According to transition-state theory on optB88-vdW//r2SCAN+rVV10, (dimethylamino)dimethyl(octyl)silane adsorbed on amorphous HfO2 surface with an OH density of 6.7 nm⁻² (2.39 nm² supercell, gas pressure 10 Pa) (remark: not checked against measurements; includes a rearrangement of the surface; one patch of a glass that a learned potential made) has a log10 of the equilibrium fractional coverage by the intact molecule, ignoring reactions (250 °C) of 0.0.